According to PET-OMat-S (machine-learned potential), Ni<sub>7</sub>PdPtMn<sub>3</sub> (Fmmm) (remark: without LO-TO splitting) has a highest zone-center phonon of 282 cm⁻¹. At the HSE06 hybrid DFT level, C<sub>4</sub>H<sub>7</sub>I<sub>2</sub>NTe<sub>2</sub> (Cc) (ε_[001] = +1.2%, uniaxial) (remark: doubtful) shows an electron effective mass of 1.79 electron masses. At the MACE-MPA-0 (machine-learned potential) level, MgTiF<sub>6</sub> (magnesium hexafluorotitanate) (Fm-3m) shows a shear modulus (Hill average) of 37.14 GPa, a Young's modulus (Hill average) of 95.37 GPa, an elastic constant C11 of 170.6 GPa, an elastic constant C12 of 24.98 GPa, an elastic constant C44 of 22.82 GPa and a Poisson's ratio (Hill average) of 0.284. According to TASK, Ta<sub>2</sub>NiCl<sub>12</sub> (P-1) (ε_[100] = -3.6%, uniaxial) has a magnetic moment of 0.13 μB per atom.